Calculated properties

O and Rh on each other's sites in Rh2O3 (Pbcn) (charge: 0) was studied in r2SCAN meta-GGA, where its energy to exchange two nearby atoms equals 6.34 eV. Substitutional O on the P site in monoclinic KSi2P3 (C2/c) (site (0.17, 0.06, 0.94), multiplicity 8, Wyckoff letter f) was studied in HSE06 hybrid DFT, where its transition level above valence band (+1/0) equals 1.64 eV and its transition level below conduction band (+1/0) equals 0.04 eV. Substitutional Cl on the Se site in monoclinic RuPSe (P2_1/c) was studied in r2SCAN with HSE06 band edges, where its transition level above valence band (+1/0) equals 0.45 eV, its transition level below conduction band (+1/0) equals 0.36 eV, its transition level above valence band (0/-1) equals 0.71 eV and its transition level below conduction band (0/-1) equals 0.11 eV. Within r2SCAN meta-GGA, rhombohedral MgPdF6 (01-12) (R-3) (terminated by F over 2 F) is found to have a surface energy of 0.4 J/m2. Within r2SCAN with HSE06 band edges, a missing O atom in rhombohedral ordered Mg0.5Cd0.5O (R-3m) (growth conditions most conducive to defect formation) (remark: further charges may be stable) is found to have a formation energy with Fermi level in mid gap of 0.25 eV. The (001) surface of Bi2CuO4 (P4/ncc) (ending in CuO4 over 4 Bi, from the bulk band edges) was studied in r2SCAN meta-GGA, where its electron affinity equals 3.5 eV. rhombohedral Zr5CN4 (0001) (R-3m) (terminated by half a plane of Zr over N, Zr, N and Zr) was studied in r2SCAN meta-GGA, where its work function equals 3.8 eV. Interstitial O in K2NiF4-type Ca2GeO4 (I4/mmm) was studied in r2SCAN with HSE06 band edges (remark: further charges may be stable), where its unpaired electrons (charge +1) equals 1, its unpaired electrons (charge 0) equals 0.00 and its unpaired electrons (charge -2) equals 0.00. Within DD-RSH-CAM, substitutional Ga on the Ge site in triclinic ordered GeSe0.25S0.75 (P-1) (Wyckoff position 2i (0.38, 0.25, 0.88)) is found to have a zero phonon line (electron capture at charge 0) of 1.05 eV, a relaxation energy (electron capture at charge 0) of 0.46 eV, a mean phonon energy (electron capture at charge 0) of 27 meV, a lower bound on the Huang Rhys factor (electron capture at charge 0) of 17.3, a classical barrier to nonradiative capture (electron capture at charge 0) of 0.19 eV and an emission peak if radiative (electron capture at charge 0) of 0.59 eV. orthorhombic CsNaMoO4·2H2O (001) (P2_12_12_1) (terminated by O over O and H, from the bulk band edges) was studied in HSE06 hybrid DFT, where its ionization energy equals 8.1 eV. Within r2SCAN meta-GGA, the (111) surface of BaPtSi (P213) (ending in half a plane of Ba over Pt and, on the other side, ending in half a plane of Ba over Si) is found to have a mean surface energy of 1.07 J/m² and a mean tensile surface stress averaged over directions of 0.2 N/m. Within r2SCAN+rVV10 with HSE06 band edges, a missing S atom in rhombohedral CsTmS2 (R-3m) (remark: further charges may be stable) is found to have a unpaired electrons (charge +2) of 0.00, a unpaired electrons (charge +1) of 1 and a unpaired electrons (charge 0) of 0.00.